CuAu-ordered In0.5Al0.5As (space group P-4m2, No. 115), Si_Al center, optimal growth conditions for forming the defect | r2SCAN+rVV10 with HSE06 band edges | formation energy (E_F = E_g/2): 0.41 eV